First-principles data

- a-SiOCN containing 11 at.% H (Si40O40N18C10H14 cell), reaction Si-O + H2O → Si-OH + H-O of one molecule with one Si-O bond, at the bond with the lowest TS energy found: r2SCAN on r2SCAN+rVV10 geometries (remark: barely checked against measurements; the glass is a bond-switching model; probably about 0.2 eV too low, to judge by coupled cluster on molecules) barrier height from the molecule's lowest-energy configuration adjacent to the bond 0.90 eV
- gaseous AlMe2(NEt2), name: (diethylamido)dimethylaluminium: ωB97M-V//ωB97X-D3(BJ) (remark: not checked against measurements) adiabatic ionization potential 7.42 eV
- gaseous Cu(SiHCl2): ωB97X-D3(BJ) electric dipole moment 5.07 D
- Ge-I, Mn_i, lowest-energy configuration for each charge state: DD-r2SCAN triply degenerate eigenvalue of the elastic dipole tensor (q = +2, E_F = E_v, > 0 for dilatation of the crystal) 7.6 eV
- gas-phase reaction cyclo[C(CH2)CHCHCHCH] → cyclo[C(CH2)CHCCHCH] + H: r2SCAN-D4//PBE0-D3(BJ) (remark: not checked against measurements) molar enthalpy of reaction at 298 K 464.2 kJ mol⁻¹
- gas-phase dissociative electron attachment e⁻ + SnH2(OMe) → SnH(OMe) + H⁻: ωB97M-V//ωB97X-D3(BJ) (remark: not checked against measurements) thermochemical threshold E_th(0 K) 0.73 eV
- unsupported 8-cation-layer HfO2 (011) slab cleaved from the monoclinic P21/c phase, NH3 coverage of 3 per 37 Å² on each side: LDA on r2SCAN+rVV10 geometries (remark: not checked against measurements; sensitive to the arrangement of H) size of the vacuum-level shift from one face to the other 0.16 eV
- cubic RuAl (space group Pm-3m), unsupported Ø 0.95 nm nanowire with [100] axial orientation, made, 16 atoms per unit cell, composition Al8Ru8: r²SCAN (remark: magnetic here, unlike the bulk, perhaps spuriously) mean change in bond length after relaxation, relative to the as-cut structure -1.3 %, greatest width of the nanowire between atomic centres 8.7 angstrom
- Sn-doped polar orthorhombic (Pca2_1) HfO2 with Sn on 3.12% of the cation sites and uncompensated vacancies on 1.56% of the O sites, cell and ions relaxed to zero stress, single Hf31SnO63 SQS cell, single-domain state, 1 along the long axis, 3 along P measured from the fluorite phase: GGA-PBEsol (remark: not checked against measurements) e33 -1.24 C m⁻², e31 -1.59 C m⁻², e32 -1.50 C m⁻², e15 -0.26 C m⁻², e24 0.67 C m⁻²
- amorphous InGaZnO4, In atom (bonded to 5 O; 3.48 Å from the defect) at interstitial H (charge -1; as H on metal; nearest metals Zn at 1.6 Å, Zn at 1.7 Å, Ga at 2.5 Å, Ga at 2.8 Å and In at 3.5 Å): r²SCAN (remark: such values missed their lab check, which had only other elements; a learned potential made the glass; usually not the lowest form at this charge; includes a lasting rearrangement of the glass) indium-115 quadrupolar coupling C_Q 323 MHz, quadrupolar asymmetry parameter η_Q 0.62
- rutile GeO2, diffusion of interstitial C, path: the lowest for long-range travel, charge +2: GGA-PBEsol (remark: not checked against measurements) migration energy barrier 3.06 eV, volume of migration, defined as +∂E_m/∂p 1.4 Å^3, dE_m/dε for in-plane biaxial strain, (001) plane (ε > 0 in tension) 19 meV/%, minimum strain derivative of the migration barrier over orientations, uniaxial stress along [100] (tensile strain positive) 5 meV/%, maximum strain derivative of the migration barrier over orientations, uniaxial stress along [100] (tensile strain positive) 5 meV/%
- orthorhombic LaAg2 (space group Imma), structure optimized with r2SCAN, axes chosen so that c > b > a: r2SCAN + spin-orbit coupling Sharvin conductance per unit area through the (001) plane 0.473 ×10¹⁵ S/m², Sharvin conductance per unit area through the (100) plane 0.537 ×10¹⁵ S/m², Sharvin conductance per unit area through the (010) plane 0.423 ×10¹⁵ S/m², Sharvin conductance per unit area through the (110) plane 0.522 ×10¹⁵ S/m², Sharvin conductance per unit area through the (101) plane 0.526 ×10¹⁵ S/m², Sharvin conductance per unit area through the (011) plane 0.467 ×10¹⁵ S/m²
- (0001) surface of β-Si3N4 covered by 6.0 NH2 and 6.0 NH per nm², reaction N-MoCl4* + NH3 → N-MoCl3(NH2)* + HCl (co-reactant's ligand exchange; following N-H* + MoCl5 → N-MoCl4* + HCl; the grafted Mo is bonded to one N of the surface; one surface proton has also moved), 1.50 nm² slab cell: rev-vdW-DF2//r2SCAN+rVV10 (remark: r2SCAN+rVV10 missed its lab check on barriers) E_a from the adsorbed state 1.29 eV, saddle-point energy relative to the separated reactants 0.48 eV
- anatase phase of TiO2, I41/amd phase, (001) film, biaxial strain of 0%: HSE06 on r2SCAN+rVV10 geometries (remark: not checked against measurements) computed energy band gap 3.7 eV
- Co-substituted polar orthorhombic HfO2 with Co on 9.38% of cation sites and 4.69% of the O sites vacant to compensate it, cell and ions relaxed to zero stress, single Hf29Co3O61 SQS cell, single-domain state, 1 along the long axis, 3 along P measured from the fluorite phase: r²SCAN (remark: not checked against measurements) elastic tensor component C44 69 GPa, elastic tensor component C55 67 GPa, elastic tensor component C66 96 GPa
- amorphous In-Ga-Zn-O (In:Ga:Zn = 5:1:6), O atom (bonded to 1 In, 1 Ga and 1 Zn; 2.95 Å from the defect) at an O vacancy (charge 0; the missing O was bonded to 2 In and 2 Zn; nearest metals In at 1.4 Å, Zn at 2.2 Å, Zn at 2.6 Å, Zn at 2.6 Å and In at 2.7 Å): r²SCAN (remark: such values missed their lab check; a learned potential made the glass) C_Q(¹⁷O) 4.95 MHz, quadrupolar asymmetry parameter η_Q 0.75
- cubic Y2O3 (space group Ia-3), Ge_Y, lowest-energy configuration for each charge state: HSE (remark: not checked against measurements) minimum eigenvalue of the elastic dipole tensor P(q = -1), electron chemical potential at the VBM (positive for a defect that expands the host) 3.1 eV, middle eigenvalue of the elastic dipole tensor, charge state -1, E_F at the valence band maximum (positive for lattice expansion) 5.5 eV, most positive principal value of the elastic dipole tensor for charge state -1, Fermi level pinned at the VBM (positive for an expansive defect) 7.7 eV
- the reaction Al(CH3CH(CH2)CH3)I* → Al(CH3CH(CH2)CH3)* + I* on Al-terminated θ-CuAl2(001): RPBE//rev-vdW-DF2 activation barrier relative to the adsorbed reactant 0.24 eV
- polar orthorhombic (Pca21) ZrO2 with Gd on 6.25% of the cation sites, Si on 3.12% of the cation sites and compensating vacancies on 1.56% of the O sites, stress-free, one quasi-random Zr29Gd2SiO63 cell, single domain, axis 1 the long one and 3 along the polarization as counted from fluorite: HSE (remark: not checked against measurements; functionals disagree widely) e33 -0.53 C m⁻²
- zinc-blende BP, Cr_B, neutral defect with 3 unpaired electrons, concentration 1 × 10²⁰ cm⁻³: r2SCAN + T-matrix and Boltzmann transport (remark: this method missed its lab check; leaves out scattering by the defect's spin or reorientation; rough, as its electronic state depends on the k-points) average defect scattering rate of 1.5 THz phonons from mass contrast alone 0.065 ns⁻¹, average defect scattering rate of 2 THz phonons from mass contrast alone 0.22 ns⁻¹, average defect scattering rate of 3 THz phonons from mass contrast alone 1.4 ns⁻¹, average defect scattering rate of 4 THz phonons from mass contrast alone 6.8 ns⁻¹, average defect scattering rate of 6 THz phonons from mass contrast alone 130 ns⁻¹, average defect scattering rate of 8 THz phonons from mass contrast alone 82 ns⁻¹
- aqueous Si-Si cleavage reaction between HF and the Si(SiH3)F2-SiH3 cluster model of silicon, 2 additional explicit water molecules, 1 M etchant, associative mechanism: LC-ωPBE-D3(BJ)/SMD//B3LYP-D4 (remark: this method missed its lab check; the change with temperature is unreliable) base-10 logarithm of the per-bond Eyring rate in s⁻¹ at 80 °C and an etchant concentration of 1 mol L⁻¹ -4.1
- a 4-atom In cluster on α-cristobalite SiO2(101) with 4.9 single silanols per nm², unreacted with the surface: GGA-PBEsol (remark: the same calculation in r2SCAN+rVV10 missed its lab check; a larger cell may hold a lower, longer shape; the flat form isn't level) energy of the heaped or upright form less the flat-lying form 0.16 eV
- gas-phase dissociative electron attachment e⁻ + AlBr3(PMe3) → AlBr3⁻ + PMe3: ωB97M-V//ωB97X-D3(BJ) (remark: not checked against measurements) thermochemical threshold E_th(0 K) 0.12 eV
- CH3C(CH2)OH(a) → CH3C(CH)OH(a) + H(a) on CoAl(110)-Al/Co: r2SCAN+rVV10//rev-vdW-DF2 (remark: not checked against measurements; the slab's lower magnetic state isn't used) ΔE_rxn (species adsorbed separately) -0.36 eV
- gaseous RuO4, name: ruthenium tetroxide: ωB97M-V//ωB97X-D3(BJ) (remark: spin-contaminated) contribution of oxygen 2p atomic orbitals to the molecular orbital that loses an electron on vertical ionization 99 %, hole-orbital RMS radius (vertical ionisation) 1.6 angstrom
- Si-I, Sn_Si, lowest-energy configuration for each charge state: DD-r2SCAN one third of the trace of the isotropic elastic dipole tensor, Tr(P)/3, in the 0 charge state (positive if the defect expands the lattice) 7.2 eV
- SiH2Cl2* → SiHCl2* + H* on the Si-terminated Mo3Si(110) surface: harmonic transition-state theory on r2SCAN+rVV10//rev-vdW-DF2 (remark: the same calculation in rev-vdW-DF2 missed its lab check on barriers) log10 k_fwd (s⁻¹) at 200 °C 10.2, log10 k_fwd (s⁻¹) at 300 °C 10.7, log10 k_fwd (s⁻¹) at 400 °C 11.2, base-10 logarithm of the reactive sticking coefficient at 300 °C 0.0
- the gas-phase dissociative electron attachment e⁻ + Rh(PH3) → Rh⁻ + PH3: ωB97M-V//ωB97X-D3(BJ) (remark: not checked against measurements; an atom's spin-orbit lowering may be too small) thermochemical threshold E_th(0 K) 0.90 eV
- clean Cu2O(111) surface, etch step HBr(g) → Br (on 1 Cu) + H (on 1 O) (HBr splitting its H-Br bond, starting over Cu and O), periodic slab with a lateral area of 1.24 nm²: r2SCAN+rVV10 (remark: not checked against measurements; no saddle was found; the surface is metastable, as it has a lower form) E_a from the start of the path 0.00 eV
- amorphous In-Ga-Zn-O (In:Ga:Zn = 1:3:2), Zn atom (bonded to 4 O and 1 H; to 4 O without the defect; 1.84 Å from the defect) at an O vacancy holding one H (charge +1; as H on metal; the missing O was bonded to 2 Ga and 1 Zn; nearest metals Ga at 1.7 Å, Zn at 1.9 Å, Ga at 2.1 Å, Ga at 2.9 Å and In at 3.5 Å): LAK on r2SCAN geometries (remark: such values missed their lab check; a learned potential made the glass) electric quadrupole interaction constant C_Q(⁶⁷Zn) 15.8 MHz
- the aqueous cleavage of the Si-O bond of SiF3-OSiH3 (a cluster model of SiO2) by F⁻ with NH4⁺, 3 further explicit waters, etchant at 1 mol/L, its parts already together, associative path: LC-ωPBE-D3(BJ)/SMD//B3LYP-D4 (remark: this method missed its lab check) ΔG‡ at 25 °C (maximum rise in G from the reactants or any prior minimum) 35.2 kJ mol⁻¹, log10 of the Eyring rate constant per bond (s⁻¹) at 25 °C and 1 M preassociated etchant 6.6
- hexagonal Pd2Si (space group P-62m), O_i, energetically most favorable site, gaseous O2 as the O reservoir: r2SCAN+rVV10 on rescaled r2SCAN geometries (remark: not checked against measurements) dissolution energy neglecting zero-point vibrations -0.56 eV, solution energy including r2SCAN zero-point energy -0.55 eV